Calculated properties

1. FeHfTaO6 (P42nm): r²SCAN+U nearest neighbours (Ta–O) 1.98 Å, nearest neighbours (Fe–O) 2.03 Å, nearest neighbours (Hf–O) 2.07 Å
2. Y8InSe4 (I4/m): r²SCAN+rVV10 nearest neighbours (Y–Se) 2.80 Å, nearest neighbours (Y–In) 3.30 Å
3. ZnBeS2 (R3m): r2SCAN nearest neighbours (Be–S) 2.09 Å, nearest neighbours (Zn–S) 2.28 Å
4. rubidium triiodide (RbI3) (Pnma): r²SCAN+rVV10 nearest neighbours (I–I) 2.88 Å, nearest neighbours (Rb–I) 3.62 Å
5. Co2Ni7Pt2 (C2/m): r2SCAN nearest neighbours (Ni–Ni) 2.40 Å, nearest neighbours (Co–Ni) 2.41 Å, nearest neighbours (Ni–Pt) 2.51 Å
6. CoPtRuO6 (P-31c): r²SCAN+U nearest neighbours (Ru–O) 1.95 Å, nearest neighbours (Pt–O) 1.98 Å, nearest neighbours (Co–O) 2.08 Å
7. Ni2In-type MnCoSi (P63/mmc): r2SCAN nearest neighbours (Co–Si) 2.27 Å, nearest neighbours (Mn–Mn) 2.60 Å
8. divanadium trisulfide (V2S3) (P21/c): r2SCAN nearest neighbours (V–S) 2.35 Å